formula	symmetry	case	theory	remark	result
otherwise H-terminated Si(001)-(2×1)	-	reaction Ga(CH3)3(g) → Ga(CH3)2* + CH3* (dissociative adsorption) at neighbouring atoms of two dimers in one row (bare Ge and bare Ge), 2.36 nm² cell	RPBE//r2SCAN+rVV10	not checked against measurements	ΔE$_{rxn}$ from the separated reactants to the product -1.67 eV
CHCCHC adsorbed on IrAl(110) exposing both Al and Ir atoms	-	-	RPBE//rev-vdW-DF2	the same calculation in rev-vdW-DF2 missed its lab check	formation energy with CH$_{4}$(g) and H$_{2}$(g) as reference states 6.82 eV
polar orthorhombic (Pca21) HfO2 with Fe on 18.8% of the cation sites and compensating vacancies on 4.69% of the O sites	-	stress-free, one quasi-random Hf26Fe6O61 cell, uniform polarization reversal with oxygen crossing the cation planes, through Pbcm	r2SCAN+rVV10	an electronic state is unsure	volume per cation at the transition state 31.92 Å^3; calculated bandgap (at the transition state) 1.4 eV
Co(CH$_{3}$NC(CH$_{3}$)NCH$_{2}$) adsorbate on CoSi$_{2}$(110) with mixed Co/Si termination	-	-	rev-vdW-DF2	-	nearest-neighbour Co_ads–Si_surf distance 2.29 Å; shortest Co_ads–Co_surf distance 2.52 Å; nearest-neighbour C_ads–Si_surf distance 1.94 Å; nearest-neighbour N_ads–Si_surf distance 1.90 Å; nearest-neighbour N_ads–Co_surf distance 2.00 Å; r(Co–N) within the adsorbate 2.12 Å
HfC	Fm-3m, no. 225	carbon-site copper, rich limits set by the pure elements or spontaneous vacancies, ignoring other compounds	PBEsol on r2SCAN geometries	not checked against measurements	heat of solution of bulk copper at the Hf-rich limit 2.11 eV; heat of solution of bulk copper at the C-rich limit 3.33 eV
fragmentation of cyclo[C(CH$_{2}$CH$_{3}$)(SiCl)CHCHCHCH] into EtCp and SiCl (all species adsorbed) on the (100) plane of delta-phase Ni$_{2}$Si (Ni termination, axes ordered b < a < c)	-	-	RPBE//rev-vdW-DF2	a lower path, on which other bonds change too, may exist	forward activation barrier from the adsorbed reactant 1.01 eV
NH$_{3}$ on the Si-terminated (110) surface of Mo$_{5}$Si$_{3}$	-	-	detailed balance with unit sticking on r2SCAN+rVV10//rev-vdW-DF2	the same calculation in rev-vdW-DF2 missed its lab check on binding energies	common logarithm of the desorption rate coefficient k$_{des}$ in s⁻¹ at 200 °C 5.8; common logarithm of the desorption rate coefficient k$_{des}$ in s⁻¹ at 300 °C 7.4; common logarithm of the desorption rate coefficient k$_{des}$ in s⁻¹ at 400 °C 8.6
HF-covered Ge(100), 0.8 molecules/nm² adsorbed on the clean p(2×2) buckled-dimer reconstruction	-	1.28 nm² cell	r2SCAN+rVV10	from a provisional projection	mean F-Ge ICOHP for added F bonded to 1 Ge -6.67 eV; avg. F-Ge bond order from ICOBI, added F on 1 Ge 0.66
SiMe3(NMe2) adsorbed on θ-TaN(0001), with a full layer of NH in the places of the next N	-	coverage 1.12 per nm², intact	rev-vdW-DF2	not checked against measurements; an idealized termination	adsorption energy (negative if bound) -0.58 eV
Si$_{3}$N$_{4}$	-	nitrogen recoil atom, β-Si3N4 structure, on a threefold axis, bonded to 3 Si, 182-atom cell at 0 K, kicked along [-0.73 0.22 0.51 1], 40° from pointing at a bonded neighbour, on a line that passes 0.4 Å from the Si atom 4.3 Å ahead	r2SCAN molecular dynamics	not checked against measurements; from the kinematics of one head-on collision with a free atom	minimum xenon ion kinetic energy to reach the recoil threshold for any stable defect 43.1 eV; electron beam energy threshold for any lasting displacement damage 88.1 keV
quartz (SiO$_{2}$)	P3$_{2}$21, no. 154	silicon vacancy, charge -1, spin 1/2, about C1 symmetry, nucleus: O with 2 Si at 1.61 Å, 2.5 Å from the atom with the most spin	DD-PBE0 on HSE06 geometries	this charge is never the stable one	¹⁷O Fermi contact term -20.0 MHz; anisotropic part b of the ¹⁷O hyperfine interaction (A∥ = a$_{iso}$ + 2b) -6.42 MHz; C$_{Q}$(¹⁷O) -5.68 MHz; spin-up minus spin-down electron count in the atom's Voronoi cell 0.032 electrons
t-HfO$_{2}$ (100) slab in vacuum (P42/nmc, 8 cation layers)	-	indexed on a 3.6 × 3.6 × 5.2 Å cell, at +3% biaxial strain, bare	r2SCAN+rVV10	not checked against measurements; the film left that phase as it relaxed, and what it became depends on the search	average bond length in cation layer 1 from the surface (averaged over both surfaces) 2.110 Å; average bond length in cation layer 2 from the surface (averaged over both surfaces) 2.128 Å; average bond length in cation layer 3 from the surface (averaged over both surfaces) 2.103 Å; average bond length in cation layer 4 from the surface (averaged over both surfaces) 2.112 Å
an adlayer of N(CH3)2 on Al/Sc-terminated Al3Sc(111)	-	1.16 nm² cell	r2SCAN+rVV10//rev-vdW-DF2	not checked against measurements	average formation energy per adsorbate at a coverage of 0.9 nm⁻², relative to gas-phase CH$_{4}$, NH$_{3}$ and H$_{2}$ 1.32 eV; average formation energy per adsorbate at a coverage of 1.7 nm⁻², relative to gas-phase CH$_{4}$, NH$_{3}$ and H$_{2}$ 1.30 eV; average formation energy per adsorbate at a coverage of 2.6 nm⁻², relative to gas-phase CH$_{4}$, NH$_{3}$ and H$_{2}$ 1.32 eV; average formation energy per adsorbate at a coverage of 3.4 nm⁻², relative to gas-phase CH$_{4}$, NH$_{3}$ and H$_{2}$ 1.32 eV; average formation energy per adsorbate at a coverage of 4.3 nm⁻², relative to gas-phase CH$_{4}$, NH$_{3}$ and H$_{2}$ 1.47 eV; average formation energy per adsorbate at a coverage of 5.2 nm⁻², relative to gas-phase CH$_{4}$, NH$_{3}$ and H$_{2}$ 1.55 eV
amorphous mixed oxide of indium, gallium and zinc in the atomic proportions 1:3:6	-	Zn atom (bonded to 4 O; 3.67 Å from the defect) at interstitial H (charge -1; as a hydroxyl; nearest metals Zn at 2.4 Å, Ga at 2.4 Å, Zn at 2.6 Å, Ga at 2.9 Å and Zn at 3.2 Å)	r2SCAN	such values missed their lab check; a learned potential made the glass; it may ionize in a larger cell; metals trap two of the electrons, and in HSE06 such forms are almost never as stable as charge +1	⁶⁷Zn quadrupolar coupling constant C_Q 34.4 MHz; asymmetry parameter of the nuclear quadrupole interaction 0.61
bare RuAl(110) surface	-	Cl atom (bonded to Ru of the surface) of intact adsorbed SOCl2, coverage 1.00 per nm²	r2SCAN on r2SCAN+rVV10 geometries	partly dissociated, with a bond stretched by over 18%; at best metastable, as a reacted form is lower	Bader charge on Cl in the ground state -0.46 e; QTAIM charge of Cl in the presence of the core hole, including the hole's charge 0.00 e; number of electrons gained by the adsorbate on core-hole formation from Bader analysis, which overestimates the charge transfer 0.61
InGaZnO$_{4}$ with an amorphous structure	-	O atom (bonded to 3 In and 1 Zn; 2.54 Å from the defect) at an O vacancy holding two H (charge +2; as one H on metal and a hydroxyl; the missing O was bonded to 2 In, 1 Ga and 1 Zn; nearest metals Ga at 2.0 Å, In at 2.2 Å, Zn at 2.5 Å, In at 2.5 Å and Zn at 3.2 Å)	HSE06 on r2SCAN geometries	such values missed their lab check; a learned potential made the glass	NQCC C_Q for ¹⁷O -1.99 MHz